First-principles data

[PET-OMAD-S (machine-learned potential)] HfTiC2 (space group Pmmn): polycrystalline shear modulus in the Voigt-Reuss-Hill approximation = 163.9 GPa, E_VRH = 401.8 GPa, Poisson's ratio (Voigt–Reuss–Hill average) = 0.225, vL (polycrystal) = 7.034 km s⁻¹, transverse sound velocity vt of the polycrystalline aggregate = 4.188 km s⁻¹, Debye temperature (elastic) = 618.5 K
[AM05] PtNi4 (space group I4/m): magnetic moment per atom = 0.59 μB/atom